First-principles data

- orthorhombic ZnSiN₂: HSE06 hybrid DFT calculated band gap 4.8 eV